Computed values

Within r2SCAN meta-GGA, Co5Pt2 in C2/m is found to have a density of 13.23 g/cc, an energy relative to competing phases of 56 meV/atom, a cohesive energy of the solid of 5.06 eV atom⁻¹ and a DOS at the Fermi level of 0.79 per eV per atom. Within r2SCAN meta-GGA, the (10-1) Mg1 O15 Zr7 surface in P-1, #2 is found to have a γ_surf of 1.21 J m⁻². DyTa4Hg5 in Cmmm was studied in r2SCAN meta-GGA, where its formation energy equals 0.11 eV atom⁻¹. Within r2SCAN with the gap of HSE06, with independent particles, Ag3 Ge3 P6 Si1 Sn1 in Fmm2, #42 is found to have a film extinction coefficient at 365 nm of 2.47 and a film RI at 365 nm of 4.06.